Calculated properties

| Formula | Space group | Method | Result |
|---|---|---|---|
| KRbHgTe | F-43m | SevenNet-0+D3(BJ) (machine-learned potential) | shear modulus (Hill average) 5.75 GPa; Young's modulus (Hill average) 15.64 GPa; elastic constant C11 21.63 GPa; elastic constant C12 16.99 GPa; elastic constant C44 10.40 GPa; Poisson's ratio (Hill average) 0.359 |
| ZrAgKF6 | P312 | DFT-PBEsol | shear modulus (Hill average) 7.54 GPa; Young's modulus (Hill average) 20.28 GPa; elastic constant C11 41.63 GPa; elastic constant C12 28.82 GPa; elastic constant C13 15.93 GPa |
| PbIn2CaBr6 | R3 | SevenNet-0 (machine-learned potential) | shear modulus (Hill average) 5.18 GPa; Young's modulus (Hill average) 14.41 GPa; elastic constant C11 32.77 GPa; elastic constant C12 23.59 GPa; elastic constant C13 18.41 GPa; elastic constant C33 22.12 GPa |
| AlPd6Ta | P4/mmm | EAM (force field) | shear modulus (Hill average) 21.38 GPa; Young's modulus (Hill average) 61.24 GPa; elastic constant C11 158.2 GPa; elastic constant C12 156.8 GPa; elastic constant C13 139.7 GPa; elastic constant C33 162.9 GPa |
| GaKCs3I5 | P1 | DFT-PBEsol | shear modulus (Hill average) 4.54 GPa; Young's modulus (Hill average) 11.77 GPa; highest zone-centre vibration of the computed cell 107.8 cm⁻¹; energy of mixing from K4GaI5 and Cs4GaI5 in the I4 structure 7.283 meV/atom; Poisson's ratio (Hill average) 0.297; longitudinal speed of sound in a polycrystal 2.016 km/s |
| In4AsPBi2 | I-4 | DFT-PBEsol | shear modulus (Hill average) 20.84 GPa; Young's modulus (Hill average) 54.37 GPa; highest zone-centre vibration of the computed cell 293.1 cm⁻¹; energy of mixing from In2AsBi and In2PBi in the I-42d structure 0.460 meV/atom; Poisson's ratio (Hill average) 0.304; longitudinal speed of sound in a polycrystal 3.398 km/s |
| SrBaK2Sb2 | P-4m2 | SevenNet-l3i5 (machine-learned potential) | shear modulus (Hill average) 6.78 GPa; Young's modulus (Hill average) 18.07 GPa; elastic constant C11 26.61 GPa; elastic constant C12 15.57 GPa; elastic constant C13 11.77 GPa; elastic constant C33 30.27 GPa |
| Hf2GePtS8 | C2/m | MACE-MPA-0 (machine-learned potential) | shear modulus (Hill average) 24.36 GPa; Young's modulus (Hill average) 62.67 GPa; Poisson's ratio (Hill average) 0.287; longitudinal speed of sound in a polycrystal 3.823 km/s; transverse speed of sound in a polycrystal 2.091 km/s; elastic Debye temperature 248.2 K |